r²SCAN run on Cu3V2Sb4 in #194, -0.75% uniaxial strain parallel to [1-100] finished: avg. transverse strain εT = 0.198 %
GGA-PBEsol run on Mg2OsH6 in #225, +2% biaxial strain parallel to (111) (remark: without LO-TO splitting) finished: highest optical phonon frequency at Γ = 2079 cm⁻¹
PET-MAD-S 1.6 (machine-learned potential) run on Ga3Al4PAs6 in Cm, -2% biaxial strain in the (100) plane finished: ΔE vs. the undeformed cell = 8.802 meV atom⁻¹, average of the two in-plane principal stresses (tension taken as positive) = -3.212 GPa
GGA-PBE run on BiFeO3 in #160 finished: conduction-band effective mass = 1.95 m_e
HSE03 run on GeSiN2O in Cm, -1% biaxial strain in the (001) plane finished: calculated direct band gap = 5.221 eV
PET-MAD-S 1.6 (machine-learned potential) run on ordered KSn0.5Ge0.5Cl3 in #123 finished: E_f = -1.47 eV per atom
MACE-MPA-0 (machine-learned potential) run on TaMoC2 in #12 finished: lowest ω_opt(Γ) (< 0 if imaginary) = -52.78 cm⁻¹
r²SCAN run on CuCdZn4O6 in Cm finished: magnetization M = 0.08 μ_B/atom
MACE-MPA-0 (machine-learned potential) run on ordered Mg0.5Zn0.5O in #156, P3m1 chemical order, 50% hetero-pairs finished: relative energy vs. the P3m1 ordering with 17% heteroatomic pairs = -4.603 meV atom⁻¹
GGA-PBEsol run on MnSnNP in #156 finished: length of lattice vector a = 3.321 angstrom, lattice constant c = 6.722 angstrom, calculated density = 5.655 g/cc, average nearest-neighbor distance = 2.037 angstrom, minimum first-shell distance around P = 2.194 angstrom, longest P bond length in the first coordination shell = 2.194 angstrom
GGA-PBE run on AuAgCd2 in #225, in the AuAgZn2 lattice finished: average nearest-neighbor distance = 2.755 angstrom, average of the 8 shortest interatomic distances from the Cd site = 2.755 angstrom
DFT-LDA run on Fe3Ni5 in Pmm2, -0.5% biaxial strain in the (001) plane finished: DOS near EF (about ±0.2 eV) = 1.025 states/eV per atom, spin polarization around the Fermi energy = -62.58 %, largest local magnetic moment (spin contribution) = 2.573 μ_B
r2SCAN+D3(BJ) run on GaAlBAs3 in #186 finished: DOS near EF (about ±0.4 eV) = 0.346 states/eV per atom
HSE run on W2SSe3 in P3m1 finished: calculated band gap = 1.34 eV
rev-vdW-DF2 run on BN in #42, -2.4% biaxial strain parallel to (010) finished: ΔE vs. the undeformed cell = 37.33 meV atom⁻¹, average of the two in-plane principal stresses (tension taken as positive) = -29.17 GPa
PW91 run on fcc Sn finished: DOS near EF (about ±0.2 eV) = 0.546 states/eV per atom, avg. Fermi velocity vF = 14.38 10⁵ m/s, isotropic shear modulus μ (Hill approximation) = 5.47 GPa, isotropic Young's modulus in the Voigt–Reuss–Hill (VRH) scheme = 15.80 GPa, C11 = 47.71 GPa, C12 = 46.15 GPa [observed: Sn (I41/amd): Young's modulus = 55 GPa (298 K); Sn (tetragonal, I41/amd): shear modulus = 20.38 GPa (polycrystal)]
MACE-MPA-0 (machine-learned potential) run on TaNi3Cu3Ga in #47, under 8 GPa pressure finished: cell volume per atom = 11.9 Å³ per atom
AM05 run on MnFeAl2Sn2 in P-4m2, -1.2% biaxial strain in the (001) plane finished: magnetization M = 0.37 μ_B/atom
GGA-PBEsol run on TiGeSi in #43, +0.8% biaxial strain parallel to (001) finished: length of lattice vector a = 4.922 angstrom, b = 8.699 angstrom, lattice constant c = 8.339 angstrom, calculated density = 5.528 g/cc, average nearest-neighbor distance = 2.591 angstrom, minimum first-shell distance around Ge = 2.592 angstrom
DFT-LDA run on MgZn in P-6m2, +1.5% biaxial strain in the (0001) plane, other dimensions held finished: average nearest-neighbor distance = 2.804 angstrom, minimum first-shell distance around Zn = 2.804 angstrom, longest Zn bond length in the first coordination shell = 3.043 angstrom
r²SCAN run on NiAs in #216 (remark: doubtful: it includes the strain energy of another functional's geometry) finished: ΔE relative to Cmc21 = 329.3 meV atom⁻¹
GGA-PBEsol run on ordered Hf0.25Ti0.75 in #44, +1.2% uniaxial strain parallel to [100] finished: cell volume per atom = 18.1 Å³ per atom
GGA-PBE run on SrSnO2 in #160 finished: static k value = 17.4
PBE+D3(BJ) run on CrVS4 in P2/m, -2% biaxial strain in the (001) plane finished: length of lattice vector a = 5.310 angstrom, b = 3.134 angstrom, lattice constant c = 5.685 angstrom, calculated density = 4.057 g/cc, average nearest-neighbor distance = 2.304 angstrom, minimum first-shell distance around V = 2.309 angstrom